Relaxed structures from a DFT study of interstitial C at the C core of the basal 90° Shockley partial in SiC (P63mc)

They can include metastable forms and reference structures, such as a clean host or a free molecule. Learned potentials proposed many of the starting structures, and made any amorphous part.

The defect in the dipole's cell (C449Si448, charge +2), relaxed in r2SCAN:
897
Lattice="19.5304 -20.1947 -1.4829 17.7455 20.1947 1.5496 0 0 12.3107" pbc="T T T"
C 19.087 -17.972 -0.012
Si 20.883 -17.345 -0.005
C 20.973 -15.452 0.01
C 15.684 -15.424 -0.003
Si 17.458 -14.801 0.006
Si 22.765 -14.824 0.018
C 17.497 -12.909 0.02
C 22.81 -12.921 0.033
Si 15.736 -12.275 0.018
Si 21.038 -12.286 0.03
Si 26.383 -12.316 0.048
C 10.429 -10.406 0.023
C 15.738 -10.398 0.03
C 21.053 -10.392 0.041
Si 13.967 -9.78 0.029
Si 19.274 -9.763 0.039
C 8.651 -7.935 0.015
C 13.949 -7.902 0.041
Si 10.425 -7.346 0.036
Si 15.71 -7.271 0.045
C 31.81 -5.323 0.033
Si 6.937 -4.838 0.01
Si 28.181 -4.586 0.038
C 7.006 -2.94 0.003
C 33.728 -2.815 0.008
C 28.172 -2.605 0.005
Si 5.3 -2.247 -0.043
Si 31.963 -2.157 -0.009
Si 7.274 0.264 0.039
C 26.398 -10.4 0.052
Si 24.618 -9.75 0.05
C 19.257 -7.867 0.05
C 24.618 -7.833 0.061
C 29.972 -7.834 0.052
Si 21.029 -7.234 0.058
Si 26.401 -7.184 0.063
C 10.421 -5.489 0.052
C 15.668 -5.391 0.058
C 20.98 -5.342 0.073
C 26.387 -5.26 0.075
Si 12.164 -4.833 0.052
Si 17.415 -4.739 0.068
Si 22.748 -4.696 0.083
C 12.129 -2.951 0.068
C 17.316 -2.846 0.083
C 22.64 -2.799 0.107
Si 10.379 -2.424 0.058
Si 15.531 -2.238 0.082
Si 20.814 -2.191 0.096
Si 26.235 -2.081 0.125
C 15.349 -0.349 0.088
C 20.607 -0.305 0.11
Si 13.544 0.268 0.087
Si 18.798 0.321 0.095
Si 24.06 0.373 0.182
C 25.851 -0.223 0.291
C 29.622 -0.197 1.32
Si 31.409 0.386 1.444
Si 18.233 -17.333 1.529
C 18.32 -15.443 1.543
Si 14.83 -14.774 1.537
C 7.786 -5.468 1.546
C 4.413 -2.871 1.499
C 30.995 -2.763 1.54
Si 2.682 -2.215 1.492
Si 34.659 -2.19 1.543
Si 29.209 -2.057 1.508
C 2.858 -0.318 1.464
C 34.863 -0.294 1.508
Si 4.648 0.3 1.465
Si 36.663 0.332 1.526
C 4.893 2.187 1.482
C 31.581 2.275 1.511
Si 6.724 2.798 1.504
Si 33.355 2.884 1.528
Si 28.164 3.03 1.534
C 6.796 4.69 1.517
C 28.177 4.876 1.545
Si 8.61 5.283 1.55
Si 29.946 5.459 1.546
C 8.629 7.212 1.547
C 12.203 9.766 1.546
Si 10.428 10.428 1.541
Si 15.774 10.401 1.55
C 15.797 12.305 1.534
C 21.102 12.292 1.546
Si 17.581 12.929 1.536
Si 12.24 12.966 1.531
C 17.639 14.823 1.521
C 22.911 14.782 1.538
Si 14.095 15.479 1.514
Si 19.428 15.452 1.522
C 19.543 17.351 1.499
Si 17.796 17.994 1.493
C 23.639 -15.465 1.559
Si 20.102 -14.811 1.551
C 14.854 -12.893 1.554
C 20.148 -12.914 1.565
C 25.48 -12.938 1.585
Si 13.091 -12.267 1.553
Si 18.381 -12.284 1.562
Si 23.705 -12.291 1.577
C 13.088 -10.402 1.565
C 18.39 -10.397 1.574
C 23.723 -10.388 1.586
Si 11.315 -9.799 1.564
Si 16.617 -9.769 1.572
Si 21.942 -9.756 1.583
Si 27.29 -9.753 1.594
C 11.306 -7.935 1.572
C 16.597 -7.881 1.585
C 21.932 -7.852 1.595
C 27.297 -7.824 1.599
Si 7.772 -7.333 1.551
Si 13.063 -7.299 1.581
Si 18.361 -7.249 1.591
Si 23.71 -7.213 1.602
Si 29.08 -7.179 1.589
C 13.034 -5.424 1.597
C 18.311 -5.361 1.606
C 23.673 -5.312 1.617
C 29.093 -5.242 1.578
Si 9.542 -4.867 1.583
Si 14.783 -4.78 1.601
Si 20.069 -4.718 1.615
Si 25.451 -4.651 1.624
Si 30.923 -4.667 1.569
C 9.552 -2.998 1.604
C 14.707 -2.901 1.617
C 19.958 -2.824 1.633
Si 7.85 -2.304 1.556
Si 12.932 -2.326 1.619
Si 18.153 -2.208 1.627
C 12.881 -0.487 1.627
C 7.927 -0.409 1.551
C 17.955 -0.321 1.637
Si 16.144 0.301 1.637
C 10.331 2.013 1.594
C 15.943 2.191 1.613
C 21.255 2.231 1.626
C 26.43 2.394 1.633
Si 12.236 2.668 1.599
Si 17.707 2.834 1.613
Si 22.988 2.883 1.633
C 12.196 4.606 1.577
C 17.615 4.721 1.594
C 22.923 4.766 1.603
Si 13.997 5.296 1.582
Si 19.379 5.366 1.595
Si 24.662 5.442 1.593
C 13.978 7.214 1.567
C 19.339 7.259 1.578
C 24.644 7.311 1.577
C 29.952 7.326 1.561
Si 12.196 7.85 1.559
Si 17.556 7.876 1.572
Si 22.869 7.904 1.579
Si 28.18 7.931 1.564
C 17.549 9.768 1.557
C 22.858 9.777 1.567
Si 21.089 10.403 1.561
Si 26.398 10.393 1.57
Si 22.873 12.898 1.551
C 25.361 -2.748 1.658
Si 23.499 -2.159 1.653
C 23.232 -0.279 1.701
Si 9.713 0.172 1.67
Si 21.434 0.34 1.658
Si 26.626 0.549 1.873
Si 28.828 0.551 2.814
Si 5.282 -2.255 3.048
C 5.422 -0.354 3.024
C 32.228 -0.266 2.995
Si 2.019 0.323 3.015
Si 7.189 0.255 3.021
Si 34.024 0.348 3.042
C 2.21 2.213 3.021
C 29.006 2.397 3.048
Si 4.018 2.836 3.029
C 16.884 17.36 3.037
C 19.083 -17.971 3.071
Si 20.878 -17.343 3.08
C 20.971 -15.45 3.091
C 15.682 -15.425 3.074
Si 17.457 -14.801 3.083
Si 22.761 -14.821 3.1
C 17.496 -12.909 3.098
C 22.809 -12.918 3.113
Si 15.735 -12.276 3.095
Si 21.037 -12.285 3.108
Si 26.382 -12.311 3.129
C 10.428 -10.407 3.099
C 15.737 -10.398 3.108
C 21.052 -10.392 3.119
C 26.397 -10.397 3.131
Si 13.966 -9.779 3.106
Si 19.274 -9.762 3.117
Si 24.618 -9.749 3.128
C 8.65 -7.938 3.091
C 13.948 -7.901 3.117
C 19.257 -7.867 3.129
C 24.618 -7.832 3.138
C 29.972 -7.832 3.128
Si 10.421 -7.339 3.105
Si 15.708 -7.268 3.126
Si 21.029 -7.234 3.136
Si 26.401 -7.184 3.141
C 10.409 -5.481 3.116
C 15.663 -5.388 3.143
C 31.81 -5.323 3.111
Si 6.924 -4.841 3.074
Si 12.142 -4.811 3.135
Si 17.41 -4.735 3.147
Si 28.18 -4.584 3.113
C 6.978 -2.972 3.054
C 33.728 -2.816 3.086
C 28.17 -2.605 3.08
Si 31.962 -2.156 3.067
C 7.582 2.134 3.059
C 13.217 2.142 3.145
C 34.195 2.238 3.065
Si 9.47 2.693 3.137
Si 15.008 2.802 3.139
Si 30.764 2.948 3.054
C 9.498 4.619 3.107
C 14.925 4.692 3.124
C 20.278 4.74 3.138
C 25.545 4.84 3.132
C 30.808 4.819 3.079
Si 5.91 5.348 3.057
Si 11.302 5.273 3.11
Si 16.703 5.345 3.126
Si 22.031 5.389 3.137
Si 27.298 5.477 3.092
C 11.303 7.201 3.097
C 16.666 7.244 3.111
C 21.997 7.274 3.119
C 27.294 7.336 3.101
Si 9.525 7.857 3.087
Si 14.878 7.859 3.102
Si 20.219 7.887 3.115
Si 25.52 7.924 3.113
C 9.535 9.78 3.08
C 14.879 9.761 3.088
C 20.207 9.771 3.1
C 25.512 9.785 3.109
Si 13.102 10.407 3.083
Si 18.436 10.402 3.093
Si 23.739 10.398 3.104
C 13.124 12.321 3.071
C 18.455 12.299 3.078
C 23.743 12.275 3.092
Si 14.917 12.938 3.07
Si 20.23 12.92 3.082
C 14.971 14.836 3.056
C 20.281 14.81 3.067
Si 22.058 15.426 3.073
Si 16.772 15.461 3.057
C 20.98 -5.341 3.151
C 26.387 -5.26 3.153
Si 22.747 -4.697 3.161
C 12.081 -2.918 3.155
C 17.302 -2.842 3.163
C 22.636 -2.801 3.187
Si 10.309 -2.374 3.196
Si 15.509 -2.232 3.161
Si 20.812 -2.189 3.175
Si 26.232 -2.081 3.199
C 15.282 -0.346 3.176
C 20.598 -0.304 3.191
Si 13.423 0.265 3.21
Si 18.795 0.322 3.174
C 18.614 2.213 3.154
C 23.869 2.263 3.177
Si 20.362 2.855 3.159
Si 25.566 2.981 3.164
Si 24.051 0.373 3.252
C 25.841 -0.223 3.36
C 9.758 -0.564 3.486
C 8.221 -0.559 4.281
C 29.615 -0.2 4.388
Si 31.4 0.387 4.512
Si 18.228 -17.331 4.609
C 23.639 -15.462 4.64
C 18.317 -15.441 4.622
Si 14.829 -14.773 4.614
Si 20.099 -14.809 4.63
C 14.853 -12.893 4.631
C 20.146 -12.912 4.644
Si 13.09 -12.267 4.629
Si 18.38 -12.283 4.64
C 13.087 -10.402 4.641
Si 11.314 -9.798 4.638
Si 16.617 -9.768 4.65
C 11.304 -7.933 4.643
Si 7.767 -7.341 4.626
C 7.779 -5.484 4.617
Si 30.922 -4.668 4.645
C 4.407 -2.88 4.586
C 30.992 -2.764 4.616
Si 7.866 -2.387 4.571
Si 2.681 -2.215 4.579
Si 34.654 -2.19 4.624
Si 29.206 -2.061 4.58
C 2.852 -0.317 4.564
C 34.85 -0.294 4.596
Si 4.642 0.306 4.56
Si 36.655 0.333 4.616
C 4.886 2.196 4.572
C 31.579 2.274 4.586
Si 6.721 2.809 4.583
Si 33.352 2.884 4.603
Si 28.163 3.031 4.6
C 6.793 4.701 4.602
C 28.177 4.875 4.621
Si 8.609 5.292 4.637
Si 29.946 5.458 4.62
C 8.629 7.219 4.628
C 13.988 7.23 4.645
C 29.952 7.325 4.638
Si 12.2 7.853 4.634
Si 17.556 7.877 4.648
Si 28.18 7.93 4.641
C 12.204 9.768 4.623
C 17.549 9.768 4.633
C 22.857 9.775 4.643
Si 10.428 10.43 4.618
Si 15.773 10.401 4.626
Si 21.087 10.401 4.638
Si 26.398 10.392 4.646
C 15.796 12.304 4.612
C 21.098 12.287 4.623
Si 17.579 12.928 4.614
Si 22.868 12.893 4.628
Si 12.24 12.967 4.607
C 17.636 14.822 4.6
C 22.901 14.77 4.616
Si 14.095 15.479 4.591
Si 19.424 15.45 4.603
C 19.534 17.349 4.587
Si 17.789 17.993 4.578
C 17.966 19.89 4.558
C 25.48 -12.936 4.666
Si 23.705 -12.29 4.656
C 18.389 -10.396 4.652
C 23.723 -10.388 4.664
Si 21.942 -9.755 4.661
Si 27.29 -9.75 4.672
C 16.597 -7.881 4.662
C 21.932 -7.852 4.673
C 27.296 -7.823 4.677
Si 13.06 -7.296 4.654
Si 18.361 -7.248 4.668
Si 23.71 -7.213 4.679
Si 29.08 -7.179 4.666
C 13.027 -5.421 4.668
C 18.31 -5.36 4.683
C 23.673 -5.313 4.695
C 29.092 -5.242 4.654
Si 9.544 -4.906 4.667
Si 14.766 -4.758 4.677
Si 20.068 -4.717 4.692
Si 25.45 -4.653 4.7
C 9.552 -3.075 4.712
C 14.666 -2.864 4.694
C 19.955 -2.823 4.71
C 25.36 -2.749 4.734
Si 12.88 -2.265 4.703
Si 18.15 -2.205 4.701
Si 23.498 -2.161 4.73
C 17.948 -0.319 4.708
Si 16.135 0.305 4.707
Si 21.432 0.341 4.734
C 10.488 2.094 4.683
C 15.941 2.195 4.681
C 21.256 2.231 4.703
C 26.428 2.397 4.704
Si 12.292 2.763 4.679
Si 17.705 2.836 4.685
Si 22.988 2.885 4.706
C 12.229 4.662 4.656
C 17.615 4.723 4.669
C 22.923 4.767 4.68
Si 14.015 5.323 4.659
Si 19.379 5.367 4.671
Si 24.663 5.441 4.669
C 19.339 7.259 4.655
C 24.644 7.31 4.655
Si 22.869 7.903 4.656
C 12.562 -0.386 4.757
C 23.231 -0.279 4.777
Si 10.674 0.2 4.861
Si 26.616 0.553 4.923
Si 7.468 0.22 5.866
Si 28.814 0.558 5.864
C 5.592 -0.352 6.025
C 19.081 -17.969 6.148
Si 6.931 -4.847 6.146
C 7.002 -2.977 6.122
Si 5.32 -2.249 6.103
Si 31.951 -2.158 6.146
C 32.194 -0.265 6.081
Si 2.029 0.326 6.102
Si 34.011 0.351 6.127
C 7.664 2.118 6.08
C 2.212 2.217 6.105
C 34.186 2.239 6.145
C 29.004 2.396 6.12
Si 4.022 2.84 6.107
Si 30.762 2.951 6.125
Si 5.911 5.35 6.137
C 13.124 12.323 6.149
Si 14.916 12.939 6.148
C 14.97 14.837 6.135
C 20.28 14.807 6.147
Si 16.77 15.462 6.137
C 16.88 17.361 6.121
Si 20.877 -17.339 6.156
C 15.679 -15.424 6.152
C 20.969 -15.447 6.168
Si 17.455 -14.799 6.161
Si 22.76 -14.819 6.177
C 17.495 -12.908 6.176
C 22.807 -12.917 6.191
Si 15.734 -12.276 6.173
Si 21.036 -12.285 6.186
Si 26.384 -12.312 6.207
C 10.429 -10.407 6.176
C 15.736 -10.398 6.185
C 21.052 -10.391 6.197
C 26.398 -10.397 6.209
Si 13.966 -9.779 6.182
Si 19.274 -9.762 6.194
Si 24.618 -9.749 6.206
C 8.65 -7.939 6.17
C 13.948 -7.901 6.19
C 19.257 -7.866 6.205
C 24.618 -7.833 6.216
C 29.972 -7.831 6.206
Si 10.425 -7.352 6.185
Si 15.706 -7.264 6.199
Si 21.029 -7.234 6.213
Si 26.4 -7.185 6.219
C 10.421 -5.502 6.199
C 15.66 -5.38 6.212
C 20.981 -5.341 6.228
C 26.386 -5.261 6.23
C 31.808 -5.32 6.189
Si 12.153 -4.822 6.211
Si 17.409 -4.733 6.221
Si 22.748 -4.697 6.239
Si 28.179 -4.59 6.189
C 12.102 -2.937 6.239
C 17.301 -2.84 6.235
C 33.72 -2.812 6.166
C 28.166 -2.611 6.156
Si 15.51 -2.225 6.23
C 15.289 -0.339 6.24
Si 18.796 0.323 6.247
C 13.254 2.166 6.218
C 18.615 2.214 6.229
Si 9.54 2.698 6.194
Si 15.029 2.817 6.218
Si 20.363 2.855 6.235
Si 25.568 2.982 6.233
C 9.521 4.627 6.183
C 14.938 4.706 6.201
C 20.279 4.74 6.216
C 25.547 4.838 6.211
C 30.807 4.819 6.155
Si 11.317 5.294 6.189
Si 16.712 5.352 6.204
Si 22.031 5.389 6.214
Si 27.301 5.475 6.169
C 11.307 7.215 6.176
C 16.672 7.25 6.19
C 21.997 7.274 6.197
C 27.295 7.333 6.179
Si 9.527 7.863 6.166
Si 14.884 7.868 6.181
Si 20.219 7.887 6.192
Si 25.52 7.923 6.191
C 9.535 9.784 6.158
C 14.88 9.767 6.167
C 20.207 9.77 6.178
C 25.512 9.784 6.186
Si 13.103 10.409 6.16
Si 18.435 10.402 6.171
Si 23.738 10.394 6.181
C 18.454 12.298 6.156
C 23.74 12.268 6.169
Si 20.229 12.918 6.159
Si 22.057 15.421 6.152
C 22.639 -2.8 6.265
Si 10.34 -2.402 6.261
Si 20.813 -2.189 6.252
Si 26.233 -2.093 6.273
C 20.603 -0.304 6.269
Si 13.468 0.275 6.255
Si 24.043 0.378 6.323
C 23.871 2.265 6.254
C 25.848 -0.225 6.424
C 9.928 -0.566 6.516
C 8.347 -0.547 7.241
C 29.522 -0.195 7.48
Si 7.919 -2.37 7.612
Si 2.707 -2.212 7.65
C 2.926 -0.315 7.623
Si 4.758 0.302 7.59
Si 31.39 0.404 7.604
C 4.925 2.191 7.632
Si 6.765 2.784 7.623
C 17.973 19.89 7.643
Si 18.229 -17.329 7.685
C 23.644 -15.468 7.71
C 18.317 -15.44 7.699
Si 14.829 -14.774 7.694
Si 20.099 -14.808 7.707
C 14.853 -12.894 7.709
C 20.146 -12.912 7.721
C 25.482 -12.945 7.739
Si 13.091 -12.268 7.708
Si 18.379 -12.282 7.718
Si 23.707 -12.294 7.732
C 13.089 -10.404 7.718
C 18.389 -10.395 7.729
C 23.725 -10.39 7.742
Si 11.316 -9.803 7.717
Si 16.616 -9.767 7.726
Si 21.943 -9.756 7.739
Si 27.291 -9.751 7.75
C 11.309 -7.943 7.722
C 16.596 -7.879 7.737
Si 7.769 -7.338 7.706
Si 13.065 -7.304 7.731
Si 18.361 -7.247 7.745
Si 29.079 -7.181 7.744
C 7.786 -5.474 7.698
C 13.039 -5.431 7.743
C 29.091 -5.244 7.732
Si 9.557 -4.917 7.738
Si 30.919 -4.667 7.724
C 4.442 -2.865 7.658
C 30.981 -2.756 7.695
Si 34.654 -2.189 7.701
Si 29.185 -2.078 7.666
C 34.852 -0.293 7.668
Si 36.655 0.335 7.69
C 31.567 2.281 7.667
Si 33.35 2.887 7.683
Si 28.171 3.026 7.676
C 6.812 4.684 7.667
C 12.243 4.673 7.733
C 17.62 4.726 7.748
C 28.177 4.868 7.7
Si 8.623 5.29 7.708
Si 14.027 5.332 7.736
Si 24.664 5.44 7.748
Si 29.946 5.457 7.698
C 8.632 7.218 7.705
C 13.993 7.237 7.723
C 19.341 7.261 7.734
C 24.645 7.309 7.733
C 29.952 7.323 7.716
Si 12.204 7.86 7.714
Si 17.559 7.88 7.727
Si 22.869 7.902 7.734
Si 28.18 7.93 7.718
C 12.205 9.773 7.702
C 17.55 9.77 7.712
C 22.858 9.774 7.722
Si 10.429 10.432 7.696
Si 15.774 10.404 7.705
Si 21.087 10.4 7.716
Si 26.398 10.39 7.725
C 15.797 12.306 7.691
C 21.099 12.287 7.701
Si 17.581 12.929 7.692
Si 22.87 12.892 7.705
Si 12.24 12.968 7.686
C 17.638 14.823 7.679
C 22.906 14.769 7.693
Si 14.092 15.48 7.67
Si 19.426 15.45 7.683
C 19.538 17.348 7.671
Si 17.792 17.994 7.66
C 21.933 -7.853 7.75
C 27.296 -7.823 7.755
Si 23.711 -7.214 7.757
C 18.31 -5.36 7.758
C 23.674 -5.312 7.773
Si 14.775 -4.762 7.753
Si 20.068 -4.718 7.768
Si 25.452 -4.654 7.779
C 9.583 -3.082 7.781
C 14.689 -2.869 7.769
C 19.957 -2.824 7.786
C 25.367 -2.747 7.815
Si 12.917 -2.27 7.771
Si 18.153 -2.206 7.775
Si 23.503 -2.162 7.809
C 12.67 -0.382 7.812
C 17.958 -0.32 7.78
Si 16.153 0.307 7.77
Si 21.437 0.342 7.814
C 10.535 2.084 7.753
C 15.953 2.199 7.76
C 21.259 2.231 7.781
C 26.436 2.388 7.782
Si 12.326 2.777 7.753
Si 17.713 2.839 7.764
Si 22.99 2.887 7.785
C 22.924 4.767 7.758
Si 19.382 5.369 7.75
C 23.25 -0.277 7.859
Si 10.841 0.189 7.879
Si 26.56 0.56 7.964
Si 7.539 0.244 8.843
Si 28.895 0.569 9.036
C 5.673 -0.349 9.111
C 32.206 -0.263 9.148
C 19.086 -17.97 9.22
Si 20.883 -17.342 9.226
C 15.681 -15.423 9.23
C 20.972 -15.45 9.243
Si 17.456 -14.799 9.239
Si 22.764 -14.824 9.25
C 8.651 -7.937 9.248
Si 6.951 -4.829 9.228
C 7.055 -2.91 9.212
C 33.72 -2.813 9.242
C 28.174 -2.62 9.242
Si 5.345 -2.237 9.182
Si 31.954 -2.156 9.223
Si 2.052 0.326 9.155
Si 34.016 0.352 9.197
C 7.697 2.115 9.152
C 2.222 2.216 9.17
C 34.187 2.24 9.221
C 28.994 2.397 9.212
Si 4.034 2.834 9.169
Si 30.767 2.954 9.217
C 30.804 4.819 9.236
Si 5.919 5.336 9.206
Si 27.302 5.476 9.249
Si 9.528 7.863 9.243
C 9.536 9.784 9.236
C 14.881 9.769 9.246
Si 13.103 10.41 9.24
Si 18.437 10.404 9.25
C 13.124 12.323 9.227
C 18.457 12.3 9.234
C 23.743 12.271 9.248
Si 14.917 12.939 9.227
Si 20.233 12.921 9.236
C 14.969 14.838 9.212
C 20.29 14.812 9.224
Si 22.07 15.43 9.225
Si 16.77 15.462 9.214
C 16.879 17.361 9.198
C 17.496 -12.908 9.254
C 22.809 -12.921 9.266
Si 15.735 -12.276 9.251
Si 21.037 -12.286 9.263
Si 26.384 -12.315 9.281
C 10.43 -10.406 9.255
C 15.737 -10.399 9.262
C 21.053 -10.392 9.274
C 26.398 -10.399 9.286
Si 13.967 -9.781 9.26
Si 19.274 -9.763 9.271
Si 24.619 -9.751 9.284
C 13.949 -7.904 9.27
C 19.257 -7.867 9.282
C 24.618 -7.834 9.294
C 29.972 -7.832 9.285
Si 10.43 -7.359 9.261
Si 15.708 -7.267 9.277
Si 21.029 -7.234 9.29
Si 26.401 -7.186 9.297
C 10.432 -5.51 9.272
C 15.665 -5.384 9.29
C 20.981 -5.342 9.305
C 26.388 -5.262 9.309
C 31.808 -5.32 9.265
Si 12.171 -4.838 9.286
Si 17.414 -4.736 9.299
Si 22.748 -4.697 9.316
Si 28.183 -4.595 9.272
C 12.145 -2.956 9.309
C 17.313 -2.843 9.313
C 22.639 -2.801 9.341
Si 10.399 -2.445 9.311
Si 15.528 -2.229 9.307
Si 20.814 -2.191 9.329
C 15.334 -0.341 9.312
C 20.606 -0.305 9.344
Si 13.54 0.279 9.316
Si 18.8 0.322 9.322
C 13.271 2.168 9.299
C 18.616 2.214 9.309
C 23.878 2.267 9.332
Si 9.578 2.697 9.259
Si 15.041 2.821 9.297
Si 20.364 2.856 9.315
Si 25.575 2.981 9.333
C 9.532 4.624 9.255
C 14.943 4.71 9.28
C 20.28 4.74 9.294
C 25.55 4.836 9.287
Si 11.325 5.298 9.265
Si 16.716 5.355 9.283
Si 22.032 5.389 9.294
C 11.309 7.217 9.253
C 16.673 7.251 9.268
C 21.998 7.274 9.276
C 27.296 7.334 9.256
Si 14.885 7.871 9.26
Si 20.22 7.888 9.272
Si 25.521 7.923 9.268
C 20.208 9.772 9.258
C 25.513 9.783 9.264
Si 23.738 10.395 9.26
Si 26.255 -2.099 9.355
Si 24.068 0.388 9.404
C 10.182 -0.555 9.457
C 25.936 -0.217 9.515
C 8.823 -0.396 10.002
C 29.614 -0.202 10.567
C 4.439 -2.862 10.723
Si 2.702 -2.211 10.717
Si 29.207 -2.071 10.746
C 2.915 -0.315 10.68
C 34.859 -0.293 10.738
Si 4.739 0.305 10.657
Si 31.416 0.392 10.686
C 4.917 2.186 10.699
C 31.576 2.277 10.746
Si 6.753 2.762 10.702
C 6.81 4.67 10.737
Si 14.093 15.48 10.747
C 19.545 17.351 10.737
Si 17.798 17.995 10.729
C 17.987 19.891 10.705
Si 18.234 -17.331 10.761
C 23.644 -15.471 10.786
C 18.32 -15.442 10.776
Si 14.83 -14.772 10.772
Si 20.102 -14.811 10.784
C 14.855 -12.892 10.787
C 20.147 -12.914 10.798
C 25.482 -12.947 10.813
Si 13.091 -12.267 10.787
Si 18.381 -12.284 10.796
Si 23.707 -12.295 10.808
C 13.089 -10.402 10.797
C 18.39 -10.397 10.807
C 23.725 -10.391 10.819
Si 11.315 -9.8 10.798
Si 16.617 -9.769 10.804
Si 21.943 -9.757 10.816
Si 27.29 -9.753 10.827
C 11.307 -7.937 10.807
C 16.597 -7.882 10.815
C 21.933 -7.853 10.828
C 27.297 -7.824 10.833
Si 7.769 -7.337 10.783
Si 13.067 -7.306 10.812
Si 18.362 -7.249 10.823
Si 23.711 -7.214 10.835
Si 29.08 -7.181 10.823
C 7.787 -5.469 10.78
C 13.042 -5.435 10.826
C 18.312 -5.362 10.836
C 29.094 -5.244 10.813
Si 9.566 -4.932 10.809
Si 14.783 -4.769 10.833
Si 20.07 -4.719 10.846
Si 30.923 -4.669 10.803
C 9.603 -3.102 10.829
C 14.707 -2.878 10.849
C 30.993 -2.763 10.775
Si 7.921 -2.476 10.795
Si 34.657 -2.189 10.775
Si 36.663 0.334 10.757
C 10.547 2.083 10.828
C 15.949 2.195 10.845
Si 12.33 2.784 10.831
Si 17.711 2.838 10.846
Si 33.354 2.887 10.762
Si 28.162 3.035 10.779
C 12.245 4.674 10.81
C 17.618 4.725 10.828
C 22.925 4.766 10.836
C 28.177 4.876 10.779
Si 8.617 5.286 10.776
Si 14.026 5.331 10.814
Si 19.381 5.368 10.829
Si 24.665 5.44 10.827
Si 29.946 5.46 10.781
C 8.631 7.215 10.778
C 13.992 7.235 10.8
C 19.34 7.26 10.812
C 24.645 7.309 10.81
C 29.952 7.326 10.795
Si 12.202 7.856 10.794
Si 17.557 7.879 10.806
Si 22.869 7.903 10.812
Si 28.18 7.931 10.797
C 12.205 9.77 10.781
C 17.55 9.77 10.791
C 22.859 9.775 10.8
Si 10.429 10.431 10.775
Si 15.774 10.402 10.784
Si 21.09 10.404 10.794
Si 26.398 10.391 10.803
C 15.798 12.306 10.769
C 21.105 12.294 10.779
Si 17.582 12.929 10.77
Si 22.877 12.901 10.782
Si 12.24 12.967 10.763
C 17.641 14.824 10.755
C 22.922 14.788 10.77
Si 19.43 15.453 10.757
C 23.674 -5.312 10.85
Si 25.452 -4.652 10.857
C 19.96 -2.825 10.864
C 25.368 -2.745 10.888
Si 12.943 -2.284 10.85
Si 18.158 -2.209 10.855
Si 23.506 -2.163 10.884
C 12.77 -0.396 10.869
C 17.967 -0.322 10.861
C 23.26 -0.279 10.927
Si 11.014 0.206 10.918
Si 16.167 0.304 10.852
Si 21.442 0.342 10.886
C 21.259 2.231 10.858
C 26.433 2.395 10.873
Si 22.992 2.884 10.869
Si 26.642 0.558 11.13
C 8.672 -0.501 11.37
Si 28.837 0.558 12.075
C 9.99 -0.593 12.222
C 5.506 -0.354 12.213
C 32.229 -0.266 12.229
Si 2.04 0.323 12.226
C 2.22 2.213 12.245
Si 4.03 2.83 12.247
Si 34.027 0.349 12.275
C 7.617 2.128 12.259
C 34.194 2.238 12.298
C 29.009 2.402 12.288
Si 9.505 2.691 12.322
Si 30.766 2.952 12.294
C 9.507 4.617 12.322
C 30.809 4.822 12.314
Si 5.917 5.334 12.279
Si 11.308 5.277 12.343
Si 27.299 5.478 12.329
C 11.305 7.203 12.332
C 16.668 7.246 12.346
C 27.295 7.336 12.334
Si 9.526 7.857 12.32
Si 14.879 7.862 12.341
Si 20.219 7.888 12.349
Si 25.52 7.924 12.346
C 9.535 9.78 12.313
C 14.879 9.763 12.326
C 20.209 9.773 12.334
C 25.512 9.785 12.342
Si 13.102 10.408 12.318
Si 18.437 10.404 12.327
Si 23.738 10.397 12.337
C 13.124 12.322 12.304
C 18.458 12.301 12.312
C 23.743 12.274 12.325
Si 14.917 12.939 12.304
Si 20.234 12.923 12.314
C 14.97 14.837 12.288
C 20.29 14.813 12.299
Si 22.069 15.432 12.301
Si 16.772 15.462 12.289
C 16.883 17.361 12.269
C 13.242 2.143 12.383
C 18.615 2.212 12.388
C 23.871 2.263 12.412
Si 15.023 2.81 12.384
Si 20.364 2.854 12.394
Si 25.568 2.981 12.408
C 14.932 4.698 12.359
C 20.279 4.739 12.372
C 25.546 4.84 12.367
Si 16.708 5.348 12.363
Si 22.031 5.388 12.372
C 21.998 7.274 12.353
C 17.981 19.89 13.777
